First-principles data

CoGeTe in Pbca, neutral vacant cobalt site, 24-atom cell, from the pure elements / optPBE-vdW (remark: doubtful: it includes the strain energy of another functional's geometry) / formation energy 1.77 eV
Hf₃Co₂Zn₃(101̄0) in P6̄2m, 5.8 Å film / PBEsol+DMFT / maximum PM-phase persistent d-shell moment 0.223 μ_B / largest instantaneous d-electron local moment 1.417 μ_B / QP mass enhancement 1.179
ZrPdNiSn in F4̄3m / BLYP / electronic density of states near the Fermi level (within about 0.4 eV) 0.513 states/eV per atom
In₆P₂As₃Sb in P2/m, neutral vacant arsenic site (site 1 of 2), 24-atom cell, from the pure elements / WC (remark: doubtful: it includes the strain energy of another functional's geometry) / formation energy 0.71 eV
ScRhZn4 in F-43m, neutral Zn-on-Rh antisite, 24-atom cell, from the pure elements / HSE06 (remark: doubtful: it includes the strain energy of another functional's geometry) / formation energy 3.41 eV
MgZrN2 in I41/amd, (101) surface, 16.0 Å film / HISS / electron affinity χ 2.56 eV
MgSn5Te6 in C2/m, Bi substituting for Sn (site 2 of 3), 1 in 15 / HSE06 / calculated widest band gap in the vicinity of the Fermi level 0.422 eV / calculated gap between the highest occupied and lowest unoccupied levels 0.000 eV
HfTa3C2 in P-3m1 / HISS / K_0 256 GPa